{"compound": "O vacancy near the interface of a SiO2 layer on the polar faces of Al0.25Ga0.75N", "system": "1.0 Å on the a-SiO2 side of interface 1, Al0.25Ga0.75N(0001) metal face", "method": "HSE", "remark": "one site in one model; one charge is only metastable; this method missed its lab check", "thermodynamic charge-state transition energy (0/-2) from the valence band top of Al0.25Ga0.75N [eV]": 3.97}